| Compound | Symmetry | Case | Method | Remark | Result |
|---|---|---|---|---|---|
| process GeH$_{2}$(GeH$_{3}$)(g) + e⁻ → GeH(GeH$_{3}$)(g) + H⁺(g) + 2e⁻ | - | - | ωB97M-V//ωB97X-D3(BJ) | not checked against measurements | 0 K thermochemical limit for the reaction 15.88 eV |
| bare cubic TaN(100), distorted | - | O atom (bonded to O, and to Ta of the surface; one of 2 alike) of intact adsorbed O2, coverage 0.65 per nm² | PBEsol ΔSCF on r²SCAN+rVV10 geometries | its lab check passed, but had no case like this; the thin slab distorts; the surface is metastable, as it has a lower form; the slab is probably too thin, so it may be 0.4 eV off; at best metastable, as a reacted form is lower | O 1s BE (vs. E$_{F}$, one-point calibration to experiment) 531.00 eV |
| gas-phase ion-pair process e⁻ + TiCl$_{3}$(NH$_{2}$) → TiCl$_{3}$⁺ + NH$_{2}$⁻ + e⁻ | - | - | r²SCAN-D4//ωB97X-D3(BJ) | not checked against measurements | 0 K thermochemical limit for the reaction 11.63 eV |
| pristine ($\bar{1}$11) facet of m-HfO$_{2}$ | - | C atom (in C5HF6O2; bonded to O and 2 C; one of 2 alike) of reacted hexafluoroacetylacetone (enol) (split into C5HF6O2 (on Hf) and H (on O)), areal coverage of 0.76 per square nanometer | r²SCAN on r²SCAN+rVV10 geometries | other products may be lower | initial-state Bader charge of C (no core hole) 0.89 e |
| HfSiO4 | I41/amd | vacancy of Si, net spin 1 μB at charge -3 and 0 μB at charge -4, in a metastable form at charge -4 | HISS | one charge is never the lowest (negative U); such barriers missed their lab check, and real ones can be far lower | classical electron capture barrier at charge -3 from the configuration coordinate diagram 1.11 eV; ΔE$_{b}$ for e⁻ capture (Marcus), initial charge state -3 0.95 eV; E$_{b}$ (Marcus), hole capture, q = -4 0.56 eV |
| IrCp adsorbed on Al/Ir-terminated IrAl(110) | - | - | RPBE//rev-vdW-DF2 | the same calculation in rev-vdW-DF2 missed its lab check | formation energy w.r.t. Ir(s) + CH$_{4}$(g) + H$_{2}$(g) 6.50 eV |
| single gas-phase pair of neutral Nb and Ta atoms | - | lowest potential curve found, separated-atom asymptote set to zero | scalar-relativistic r²SCAN | not checked against measurements | E$_{int}$ at R = 0.35 Å 10045.1 eV; E$_{int}$ at R = 0.4 Å 6886.7 eV; E$_{int}$ at R = 0.45 Å 4830.2 eV; E$_{int}$ at R = 0.5 Å 3402.6 eV; E$_{int}$ at R = 0.6 Å 1782.4 eV; E$_{int}$ at R = 0.7 Å 1010.4 eV |
| amorphous Al$_{2}$O$_{3}$ with 7.2×10¹⁴ OH/cm² | - | reaction [C5H7O2]* + MoOF4 → F* + [C5H7O2]MoOF3* at a full inhibitor layer of acetylacetone (enol) (bound by Hacac + OH* → C5H7O2* + H2O; 3.6 per nm²), less one molecule per cell,, 1.11 nm² supercell, gas pressure 10 Pa | transition-state theory on r²SCAN+rVV10 | not checked against measurements; one patch of a glass that a learned potential made; the product can fall back, so it assumes a further step that takes 1 s; the slab has a lower form; with estimated vibrations | log10 of the net rate per site in s⁻¹ at 250 °C, ignoring competing reactions -12.2; log10 of the net rate per site in s⁻¹ at 400 °C, ignoring competing reactions -12.7; log10 of the net rate per site in s⁻¹ at 550 °C, ignoring competing reactions -12.9 |
| HfF$_{4}$(100) with a single HfF$_{4}$ unit added | - | reaction Hf* + F* + SiCl4(g) → HfCl* + SiFCl3(g) at the added Hf atom (originally bonded to 6 F), cell area 1.52 nm² | RPBE//r²SCAN+rVV10 | not checked against measurements | reaction energy of the ligand's uptake -0.13 eV |
| otherwise clean GaAs(111)A-2×2 | - | reaction CH3* + H* → CH4(g) (recombinative desorption) at two bonded surface atoms (Ga-CH3 and As-H), surface supercell of 1.66 nm² | r²SCAN+rVV10 | not checked against measurements | reaction energy to the separated products -0.43 eV; ΔE(ads. products), pre-desorption reaction energy -0.57 eV; desorption energy of the volatile product 0.13 eV |
| polar orthorhombic (Pca21) Hf0.5Zr0.5O2 with Ge on 9.38% of the cation sites | - | stress-free, one quasi-random Zr15Hf14Ge3O64 cell | r²SCAN+rVV10 | not checked against measurements; uncertain, as one strain is very soft | VRH bulk modulus 192 GPa; arithmetic mean of the Voigt and Reuss shear moduli 89 GPa |
| gaseous GaBr | - | - | ωB97M-V//PBE0-D3(BJ) | - | electronic ground-state spin multiplicity 1 |
| β-Ga2O3 | C2/m | Be on Ga's site next to interstitial H, charge 0, at a 4-fold site of Ga, Cs symmetry, atom: the defect's Be, with 4 O as neighbours | DFT (r2SCAN) | - | single-atom spring constant k$_{max}$ along the stiffest direction with all other atoms clamped 19.1 eV/Å²; on-site IFC (intermediate axis, other atoms fixed) 13.6 eV/Å²; smallest eigenvalue of the on-site force-constant matrix with all other atoms held fixed 5.61 eV/Å² |
| the gas-phase abstraction Ru(EtCp)2 + H → Ru(cyclo[C(CHCH3)CHCHCHCH])(EtCp) + H2 | - | - | transition-state theory with Eckart tunneling on r²SCAN-D4//ωB97X-D3(BJ) | not checked against measurements | decadic logarithm of the reaction rate constant in cm³ per molecule per second at 100 °C in the high-pressure limit -10.2; decadic logarithm of the reaction rate constant in cm³ per molecule per second at 200 °C in the high-pressure limit -10.2; decadic logarithm of the reaction rate constant in cm³ per molecule per second at 300 °C in the high-pressure limit -10.2; decadic logarithm of the reaction rate constant in cm³ per molecule per second at 400 °C in the high-pressure limit -10.2 |
| 2H-MoS2 (P63/mmc) with Nb on 2% of the Mo sites (3.7×10²⁰ cm⁻³) | - | bulk layered crystal, periodic array of neutral dopants, at the undoped r2SCAN+rVV10 lattice | r²SCAN on r²SCAN+rVV10 geometries | the same calculation in HSE06 missed its lab check | spin-orbit-induced change in the Drude effective mass of the dopant-free host with the same number of holes in rigid bands 0.0 % |
| half-monolayer (2×1) phase of O in triply coordinated sites on Mo(110) | - | C atom (bonded to H and 2 C; C-C 1.37 to 1.44 Å; one of 2 alike) of intact adsorbed MgCp2, areal coverage of 0.89 per square nanometer | PBEsol ΔSCF on r²SCAN+rVV10 geometries | not checked against measurements; partly dissociated, with a bond stretched by over 18% | core-level C 1s binding-energy shift (relative to C bonded to H, 2 C and Mg in gaseous MgCp2, after adding the adsorbate-free surface's work function) -0.87 eV |
| aqueous conversion of [WO2(C2H3O2)(OH)2(H2O)]⁻ (octahedral, singlet, ligand bound by 1 carboxyl O) to [WO2(C2H3O2)(OH)2]⁻ (octahedral, singlet, ligand bound by 2 carboxyl O) | - | balanced by liquid water; ligand, in any protonation state: acetate | ωB97M-V/SMD//B3LYP-D4 with 12 explicit outer waters and a learned potential's vibrations | not checked against measurements; unsure by about 10 kJ/mol | standard Gibbs energy difference (products − reactants) at 25 °C 13.0 kJ mol⁻¹ |
| polar orthorhombic ZrO$_{2}$ with Ti substituting for 3.12% of the cations | - | zero pressure, single Zr$_{31}$TiO$_{64}$ SQS realization, lowest switching path found with all atoms free to move independently, 32 f.u. | DFT (PBEsol) | not checked against measurements; its saddle is one of uniform reversal | energy barrier to polarisation reversal, ΔE$_{b}$ 36.1 meV per formula unit |
| regular Si-Si bond with added H and OH near the interface of nitrided SiO2 on Si(001) | - | in the silicon, 1.2 Å away from interface 1 | hybrid DFT (HSE06) | one site in one model; a lower structure may be missing; not checked against measurements | binding energy (positive if bound) relative to a free H atom and a free OH radical (charge 0 before and after) 5.77 eV; binding energy (positive if bound) relative to a free H atom and a free OH radical (Fermi level at the VBM of Si) 5.77 eV; binding energy (positive if bound) relative to a free H atom and a free OH radical (Fermi level at mid-gap of Si) 5.77 eV; binding energy (positive if bound) relative to a free H atom and a free OH radical (Fermi level at the CBM of Si) 5.77 eV |
| glassy Nb$_{2}$O$_{5}$ | - | one H2 molecule, site of lowest insertion energy in one supercell, nearest atom of the unperturbed glass 2.62 Å from its center, tightest contact H–O 2.45 Å | r²SCAN on r²SCAN+rVV10 geometries | not checked against measurements; a learned potential made the glass | E$_{sol}$ (vs. free gas, < 0 if bound) -0.10 eV |
| gas-phase dissociative ionization e⁻ + WO(NMe2) → WO⁺ + NMe2 + 2 e⁻ | - | - | CCSD(T)//ωB97X-D3(BJ) | not checked against measurements | 0 K thermochemical limit for the reaction 11.41 eV |
| amorphous InGaZnO$_{4}$ generated with a cooling rate of 3 K/ps | - | O atom (bonded to 1 In, 1 Ga and 2 Zn; 3.06 Å from the defect) at interstitial H (charge -1; as H on metal; nearest metals Zn at 1.8 Å, In at 2.0 Å, In at 2.4 Å, Ga at 2.7 Å and Ga at 2.7 Å) | LAK on r²SCAN geometries | such values missed their lab check; a learned potential made the glass; usually not the lowest form at this charge | ¹⁷O quadrupole coupling C_Q (eQV_zz/h) -2.38 MHz |
| bare TiN(100) | - | diethylzinc adsorbed, 1.16 nm² cell, gas at 10 Pa | transition-state theory on rev-vdW-DF2//r²SCAN+rVV10 | not checked against measurements | log10 θ$_{eq}$ of the intact molecule at 250 °C, neglecting reactions -5.0 |
| an adlayer of chd on Ru(10-11) | - | 0.93 nm² cell, chd: 1,3-cyclohexadiene | r²SCAN+rVV10//rev-vdW-DF2 | not checked against measurements; a forced packing, past saturation | ΔE$_{ads}$ per adsorbate (mean, 4.3 nm^-2, negative = exothermic) -1.44 eV |
| freestanding ZrO$_{2}$ membrane with (100) faces and 8 cation layers, derived from the tetragonal P42/nmc polymorph | - | 1 adsorbed NH$_{3}$ per face per 37 Å² surface unit cell, indices based on a 3.6 × 3.6 × 5.2 Å unit cell | r²SCAN+rVV10 | not checked against measurements; it may have no barrier to the lower form; sensitive to the arrangement of H; only metastable | average nearest-neighbour bond length in cation plane 7 starting from the higher-vacuum-level face 2.172 Å; average nearest-neighbour bond length in cation plane 8 starting from the higher-vacuum-level face 2.106 Å |
| SiHI2 adsorbed on Si-terminated hexagonal MoSi2(10-11) | - | - | rev-vdW-DF2 | the surface itself rearranges; an adsorbate has partly split; some starts fell apart, so it may be short-lived | minimum Si-Si bond length between adsorbate and surface 2.42 Å; shortest Si–Mo bond length between adsorbate and surface 2.51 Å; shortest I–Si bond length between adsorbate and surface 2.63 Å; shortest I–Mo bond length between adsorbate and surface 2.92 Å; length of the longest I-Si bond within the adsorbed species 3.07 Å; internal Si-H bond length of the adsorbate 1.51 Å |
| gas-phase oxygen atom transfer (OAT) reaction of CrO$_{2}$Cl$_{2}$ with CO forming CrOCl$_{2}$ and CO$_{2}$ | - | - | r²SCAN-D4//ωB97X-D3(BJ) | the same calculation in ωB97M-V missed its lab check on transition metals' reaction enthalpies | ΔH$_{r}$(T = 298 K) -128.4 kJ mol⁻¹ |
| gaseous Si2HCl5 | - | name: pentachlorodisilane | CCSD(T)//ωB97X-D3(BJ) | not checked against measurements | VDE (anion) 2.45 eV |
| the gas-phase dissociation GeMe3(CH2tBu)⁺ → GeMe3 + CH2tBu⁺ (rearranged) | - | - | ωB97M-V//ωB97X-D3(BJ) | not checked against measurements | dissociation energy at 0 K 1.25 eV |
| chlorine interstitial (Cl_i) in a-In-Ga-Zn-O with In:Ga:Zn = 1:1:4 | - | at a site hosting a chloride anion at q = -1, Cl coordinated to two Zn (2.31 Å, 2.71 Å), E$_{F}$ = E$_{C}$, ½Cl$_{2}$ reference | hybrid DFT (HSE06) | a learned potential made the glass; not checked against measurements; one site in one model | defect formation energy, q = -1 -1.34 eV |
| single gas-phase pair of neutral Mg and P atoms | - | lowest-energy state found, zero impact parameter, as a function of c.m. collision energy | scalar-relativistic Hartree-Fock | not checked against measurements | minimum approach distance at an energy of 1000 eV 0.3775 Å; minimum approach distance at an energy of 3000 eV 0.2312 Å |
| Rh(acac)(CO)2 adsorbed on Rh(111) precovered with 5.7 NH per nm² | - | 1.57 nm² cell, acac: acetylacetonate | rev-vdW-DF2 | - | adsorbate net charge from Bader charge analysis -0.50 e; ΔΦ (after minus before adsorption) 0.23 eV; highest-frequency harmonic mode of the adsorbate 3091 cm^-1 |